First-principles data

Compound & Space group & System & Functional & Result \\
\hline
orthorhombic scandium oxide ScO & Pmmn & - & DFT-r2SCAN & plasma energy (a) 2.8 eV; plasma energy (b) 1.5 eV; plasma energy (c) 2.4 eV \\
trigonal copper gallium aluminum oxide Cu$_{2}$GaAlO$_{4}$ & P-3m1 & - & DFT-r2SCAN & vibrational free energy (50 K) 71 meV/atom; vibrational free energy (100 K) 70 meV/atom; vibrational free energy (200 K) 61 meV/atom; vibrational free energy (298 K) 46 meV/atom; vibrational free energy (600 K) -36 meV/atom; vibrational free energy (1000 K) -200 meV/atom \\
Lu3AlO6 & Cmc21 & - & DFT-r2SCAN & elastic constant (C44) 68.8 GPa; elastic constant (C55) 61.4 GPa; elastic constant (C66) 56.7 GPa \\
orthorhombic magnesium scandium molybdenum oxide MgScMoO$_{4}$ & Imma & at 600 K & r²SCAN+U & frequency below which heat is carried (50%) 72 cm-1; frequency below which heat is carried (90%) 171 cm-1 \\
monoclinic calcium aluminum arsenide Ca$_{3}$Al$_{2}$As$_{4}$ & C2/c & - & r²SCAN+SOC & undoped conductivity over relaxation time (best conducting, 900 K) 0.0016 ×10¹⁸ per Ω m s; undoped conductivity over relaxation time (second, 900 K) 0.00072 ×10¹⁸ per Ω m s; undoped conductivity over relaxation time (third, 900 K) 0.00059 ×10¹⁸ per Ω m s \\
trigonal cesium gold selenide CsAu$_{3}$Se$_{2}$ & P-3m1 & at 300 K & r²SCAN+rVV10 & cubic forces at classical thermal displacements percent of harmonic 25; four phonon percent of heat carrying phonons scattering 31; tunnelling percent of conductivity 20 \\
beta-ZnC$_{2}$O$_{4}$ & - & n-type carriers & HSE06+SOC & Seebeck coefficient at 600 K (doping 1e+18 per cm³) -813 μV/K; Seebeck coefficient at 600 K (doping 1e+19 per cm³) -615 μV/K; Seebeck coefficient at 600 K (doping 1e+20 per cm³) -416 μV/K; Seebeck coefficient at 600 K (doping 1e+21 per cm³) -220 μV/K \\
Ca3Mn2Si3O12 & I41/a & - & r²SCAN+U & rms displacement at 298 K (Ca, c) 0.076 Å; rms displacement at 298 K (Ca, perpendicular to c) 0.079 Å; rms displacement at 298 K (Mn, c) 0.062 Å; rms displacement at 298 K (Mn, perpendicular to c) 0.064 Å; rms displacement at 298 K (Si, c) 0.062 Å; rms displacement at 298 K (Si, perpendicular to c) 0.066 Å \\